formula; space group; system; functional; remark; result
reaction [Ag(H2O)4]⁺ + CH2N5⁻ ⇌ [Ag(CH2N5)(H2O)] + 3 H2O in aqueous solution; -; ligand, in any protonation state: 5-aminotetrazolate; PBE0-D3(BJ)/SMD//B3LYP-D4 with 12 explicit outer waters; "the same calculation in ωB97M-V/SMD missed its lab check; the method's mean absolute error on like measurements is 2.2 log units"; log₁₀ K_bind (25 °C) 4.3
gas-phase protolysis RhCp(CO)2 + N2H4 → Rh(NH2NH)(CO)2 + CpH; -; -; transition-state theory with Eckart tunneling on r2SCAN-D4//ωB97X-D3(BJ); the same calculation in ωB97M-V missed its lab check on rates; "log10 of the high-pressure-limit rate constant (cm³ molecule⁻¹ s⁻¹) at 100 °C -28.4; log10 of the high-pressure-limit rate constant (cm³ molecule⁻¹ s⁻¹) at 200 °C -25.5; log10 of the high-pressure-limit rate constant (cm³ molecule⁻¹ s⁻¹) at 300 °C -23.6; log10 of the high-pressure-limit rate constant (cm³ molecule⁻¹ s⁻¹) at 400 °C -22.2"
AlN (aluminum nitride); P6_3mc; ordered Ga-for-Al substitution (1 per 2 Al sites), wurtzite structure, neutral AlGaN2 cell of symmetry P3m1, Ga fills whole (0001) planes, in shear on (10-10) along [-12-10], other stresses relaxed; DFT-r2SCAN; -; "ΔV/V0 at shear strain γ = 1.4% 0.0 %; ΔV/V0 at shear strain γ = 3.5% 0.0 %; ΔV/V0 at shear strain γ = 7% -0.1 %; ΔV/V0 at shear strain γ = 10.5% -0.3 %; ΔV/V0 at shear strain γ = 14% -0.6 %; ΔV/V0 at shear strain γ = 17.5% -1.0 %"
gas-phase dissociation SiMe3(OEt) → SiMe3 + OEt; -; -; PBE0-D3(BJ)//ωB97X-D3(BJ); "not checked against measurements; a structure keeps a stray imaginary mode"; bond dissociation energy at 0 K 4.72 eV
Ti occupying Si sites at the (101) twin plane in C54 TiSi2; -; 2.49 solute atoms per nm², with a the shortest axis and c the longest; DFT-r2SCAN; -; "d_min(Ti-Si) 2.53 Å; minimum Ti–Ti separation 2.65 Å; Bader partial charge on the Ti solute 0.99 e; increase in normal expansion over the pure, solute-free grain boundary 0.13 Å"
W3NiB3; Cmcm; r2SCAN structure, axes a < b < c; DFT-PBEsol; -; average Fermi velocity 5.00 ×10⁵ m/s
SrSnO3 perovskite; -; (001) film at +3% biaxial strain, space group Pnma; r2SCAN+rVV10; not checked against measurements; "mean bond distance around Sr 2.704 Å; smallest nearest-neighbor distance around Sr 2.537 Å; effective CN of Sr atoms 8.3; largest strontium shift from the ideal position 0.15 Å; mean bond distance around Sn 2.079 Å; smallest nearest-neighbor distance around Sn 2.029 Å"
4H-silicon carbide; -; boron at the silicon position next to an oxygen interstitial defect, 4H polytype, charge -1, on the Si site with 4 C at 1.89 to 1.90 Å; DFT-r2SCAN; -; "Bader partial charge q on one carbon atom lying 1.8 Å from the defect center -2.56 e; Bader partial charge q on one carbon atom lying 2.0 Å from the defect center -1.52 e; average Bader charge of 2 C atoms 2.1 Å from the defect center -2.61 e; Bader partial charge q on one silicon atom lying 2.5 Å from the defect center 2.70 e; average Bader charge of 2 Si atoms 2.9 Å from the defect center 2.75 e; average Bader charge of 3 Si atoms 3.1 Å from the defect center 2.76 e"
an isolated pair of neutral Lu and Au atoms; -; lowest electronic state found, head-on collision, by centre-of-mass energy; scalar-relativistic ωB97M-V; not checked against measurements; "minimum approach distance at an energy of 1 eV 1.963 Å; minimum approach distance at an energy of 3 eV 1.880 Å; minimum approach distance at an energy of 10 eV 1.708 Å; minimum approach distance at an energy of 30 eV 1.492 Å; minimum approach distance at an energy of 100 eV 1.226 Å; minimum approach distance at an energy of 300 eV 0.994 Å"
the gas-phase ion-pair formation e⁻ + Al(iBu)Cl2 → AlCl2⁻ + iBu⁺ (rearranged) + e⁻; -; -; ωB97M-V//ωB97X-D3(BJ); not checked against measurements; thermochemical threshold at 0 K 7.44 eV
GeH⁺ + CF3 dissociation channel of isolated GeH(CF3)⁺; -; -; ωB97M-V//ωB97X-D3(BJ); not checked against measurements; ΔE_diss(0 K) 0.99 eV
formation of the Co(CO)(N2)⁺/NO⁻ ion pair in electron collisions with free Co(CO)(NO)(N2) molecules; -; -; PBE0-D3(BJ)//ωB97X-D3(BJ); not checked against measurements; thermochemical threshold at 0 K 8.22 eV
tetragonal P42/nmc phase of Hf0.5Zr0.5O2 with Y (6.25% of cation sites) and Ce (3.12% of cation sites), charge-balanced by vacancies on 1.56% of the O sublattice; -; stress-free, one quasi-random Zr15Hf14Y2CeO63 cell; r2SCAN+rVV10; not checked against measurements; "Hill average of the bulk modulus, KH 195 GPa; isotropic aggregate shear modulus, (GV + GR)/2 57 GPa"
monoclinic zirconia; P2_1/c; rhodium at the zirconium position, net spin 1 μB at charge -2 and 0 μB at charge -3; HISS; one charge is never the lowest (negative U); "configuration-coordinate difference ΔQ between the q = -2 and q = -3 equilibrium geometries 2.39 amu^½ Å; largest shift in atomic position between the relaxed -2 and -3 charge states 0.18 Å"
gas-phase ion-pair formation e⁻ + GeCl4(py) → GeCl4⁻ + pyridine⁺ + e⁻; -; py: pyridine; PBE0-D3(BJ)//ωB97X-D3(BJ); not checked against measurements; thermochemical threshold at 0 K 7.14 eV
the reaction MoNCl3* → MoNCl2* + Cl* on Mo/N-terminated β-Mo2N(001); -; -; harmonic transition-state theory on RPBE//rev-vdW-DF2; -; "base-10 logarithm of the forward reaction rate constant in s⁻¹ at 200 °C 11.0; base-10 logarithm of the forward reaction rate constant in s⁻¹ at 300 °C 11.3; base-10 logarithm of the forward reaction rate constant in s⁻¹ at 400 °C 11.6; log10 of the backward rate constant in site⁻¹ s⁻¹ at 300 °C and unit coverages 11.7"
amorphous WO3, OH coverage 4.1 nm⁻² (native WOx model); -; inhibitor layer of butylphosphonic acid (bound by BuPO3H2 + OH* → PC4H10O3* + H2O), 1.46 nm² cell; rev-vdW-DF2//r2SCAN+rVV10; "r2SCAN+rVV10 missed its lab check on layers' densities and losses; one more molecule would fit; one patch of a glass that a learned potential made"; "reaction energy per added molecule from 0.7 to 1.4 per nm² -1.00 eV; reaction energy per added molecule from 1.4 to 2 per nm² -0.46 eV"
hydroxylated (-111) surface of monoclinic HfO2, bearing 2.3 terminal and 2.3 bridging OH groups per square nanometre; -; "reaction O-H* + O-HfI3* → (O)2HfI2* + HI (later ligand exchange; following O-H* + HfI4 → O-HfI3* + HI; the grafted Hf is bonded to two O and one OH of the surface), 1.31 nm² cell"; transition-state theory on HSE06-D3(BJ)//r2SCAN+rVV10; "r2SCAN+rVV10 missed its lab check on barriers; the products lie above the transition state"; "log10 k (k in s⁻¹) at 100 °C -3.6; log10 k (k in s⁻¹) at 200 °C 0.0; log10 k (k in s⁻¹) at 300 °C 2.3; log10 k (k in s⁻¹) at 400 °C 4.0"
the reaction TiH(NH2)* → Ti(NH2)* + H* on N/Ti-terminated TiN(100); -; -; optB88-vdW//rev-vdW-DF2; this method puts whole depositions too far uphill; ΔEr (each adsorbed species calculated separately) 1.35 eV
amorphous InGaZnO4 with 6.9 OH groups/nm²; -; "Si atom (in SiH2; bonded to 2 H, and to 2 O of the surface) of the adsorbed product of the step O-H* + O-SiH3* → (O)2SiH2* + H2 (earlier: SiH3(NiPr2) binds at O-H and loses NiPr2 as HNiPr2), coverage 0.86 per nm²"; HSE06 ΔSCF on r2SCAN+rVV10 geometries; "not checked against measurements; one small patch, and a learned potential made the glass; the surface is metastable, as it has a lower form; the product may have lower forms"; Si 2p3/2 CLS (reference: Si bonded to 3 H and N in SiH3(NiPr2) gas) -0.33 eV
bare Si(100), with buckled dimers (p(2×2)) versus dried amorphous SiO2, with strained, exposed Si and 1.4 free OH per nm²; -; initial uptake of Si2H6 with no inhibitor, precursor at 10 Pa; transition-state theory on r2SCAN+rVV10 (no better than guessing on published processes); "this method missed its lab check on sticking probabilities; first steps on ideal surfaces, not a film's selectivity; one patch of a glass that a learned potential made; the slab has a lower form; this approach missed its lab check on selectivity; uptake on dried SiO2 may be too low"; log10 of the uptake rate on bare Si over that on dried SiO2 (400 °C) 4.4
CH3NCH* → CH3N* + CH* on the Si-terminated HfSi(210) surface (b < c < a); -; -; r2SCAN+rVV10//rev-vdW-DF2; not checked against measurements; ΔEr (each adsorbed species calculated separately) -1.05 eV
Mn-alloyed Cu(100), with a top-layer Mn fraction of 0.25; -; -; RPBE; the added element's arrangement is assumed; vacuum work function 4.09 eV
wurtzite GaN co-doped with Ca (4.17% of cation sites) and Si (4.17% of cation sites); -; stress-free, one quasi-random Ga44Ca2Si2N48 cell, single domain; DFT (LDA); the same calculation in r2SCAN+rVV10 missed its lab check; "piezoelectric charge coefficient (d33) 3.1 pm/V; piezoelectric charge coefficient (d31) -1.6 pm/V; piezoelectric charge coefficient (d15) -3.8 pm/V; effective d33,f of a film clamped by its substrate, along c 2.21 pm/V"